Computed values

Q: What does r2SCAN+rVV10 give for YRhOsS5 (C2/m)?
A: The formation energy is -0.98 eV per atom.

Q: What does HSE give for IrFe₃O₆ (R3̄, #148)?
A: The theoretical least direct gap is 2.12 eV.